{"formula": "Na3NdBr6", "sg": "R3, rhombohedral", "xc": "r²SCAN+rVV10", "density [g/cm³]": 3.72, "energy above competing phases [meV/atom]": 35}
{"formula": "SrPtZn", "sg": "Pnma", "xc": "LDA", "density [g/cm³]": 9.46, "energy above competing phases [meV/atom]": -19, "states at Fermi level [per eV per atom]": 0.32}
{"formula": "Nb3Te4", "sg": "P63/m", "xc": "LDA", "density [g/cm³]": 7.56, "energy above competing phases [meV/atom]": -27, "states at Fermi level [per eV per atom]": 0.52}
{"formula": "1T-titanium diselenide", "xc": "PBEsol", "density [g/cm³]": 5.49, "energy above competing phases [meV/atom]": -24, "states at Fermi level [per eV per atom]": 0.33, "experiment": "density = 5.26 g/cm³ (hexagonal)"}
{"formula": "BaRh2Ga3", "sg": "Cmcm, orthorhombic", "xc": "r2SCAN", "density [g/cm³]": 7.85, "energy above competing phases [meV/atom]": -23, "cohesive energy [eV/atom]": 4.28, "states at Fermi level [per eV per atom]": 0.40}
{"formula": "ScHfNb2C4", "sg": "R3m", "xc": "r2SCAN", "density [g/cm³]": 8.01, "energy above competing phases [meV/atom]": 43, "states at Fermi level [per eV per atom]": 0.27}
{"formula": "RbLaFe4As4", "sg": "P4/mmm, tetragonal", "xc": "r2SCAN", "density [g/cm³]": 5.95, "energy above competing phases [meV/atom]": 28, "cohesive energy [eV/atom]": 4.04, "states at Fermi level [per eV per atom]": 0.29}
{"formula": "Zr2Ni6Cu", "sg": "C2/m, monoclinic", "xc": "r2SCAN", "density [g/cm³]": 8.64, "energy above competing phases [meV/atom]": 29, "cohesive energy [eV/atom]": 5.16, "states at Fermi level [per eV per atom]": 0.69}
{"formula": "TlIn5S6", "sg": "P21/m, monoclinic", "xc": "r²SCAN+rVV10", "density [g/cm³]": 5.36, "energy above competing phases [meV/atom]": 0, "cohesive energy [eV/atom]": 3.55}
{"formula": "ScCoNiSi3", "sg": "I4/mmm, tetragonal", "xc": "r2SCAN", "density [g/cm³]": 4.90, "energy above competing phases [meV/atom]": 50, "cohesive energy [eV/atom]": 5.20, "states at Fermi level [per eV per atom]": 0.40}
{"formula": "Sc4AsTe3", "sg": "P-3m1", "xc": "r²SCAN+rVV10", "density [g/cm³]": 5.56, "energy above competing phases [meV/atom]": 10, "cohesive energy [eV/atom]": 4.88, "states at Fermi level [per eV per atom]": 0.49}
{"formula": "Nd4Cu2O7", "sg": "C2/m", "xc": "r²SCAN+U+rVV10", "density [g/cm³]": 7.12, "energy above competing phases [meV/atom]": 25}
{"formula": "U3Ru4P4", "sg": "Immm, orthorhombic", "xc": "r2SCAN", "density [g/cm³]": 11.69, "energy above competing phases [meV/atom]": 49, "cohesive energy [eV/atom]": 5.92, "states at Fermi level [per eV per atom]": 0.74}
{"formula": "KCu2VS4", "sg": "Ama2, orthorhombic", "xc": "r²SCAN+rVV10", "density [g/cm³]": 3.35, "energy above competing phases [meV/atom]": -6, "cohesive energy [eV/atom]": 4.26}
{"formula": "C14 MoBe2", "sg": "P63/mmc, hexagonal", "xc": "r²SCAN+rVV10", "density [g/cm³]": 6.11, "energy above competing phases [meV/atom]": -109, "cohesive energy [eV/atom]": 4.92, "states at Fermi level [per eV per atom]": 0.31, "experiment": "density = 6.058 g/cm³ (X-ray density)"}
{"formula": "Nb2Si", "sg": "I4/mcm, tetragonal", "xc": "r2SCAN", "density [g/cm³]": 7.26, "energy above competing phases [meV/atom]": 25, "cohesive energy [eV/atom]": 6.47, "states at Fermi level [per eV per atom]": 0.60}